At the r2SCAN+U level, Mn(ClO₄)₂ [R3̄] shows a net magnetic moment of 0.00 μB/atom.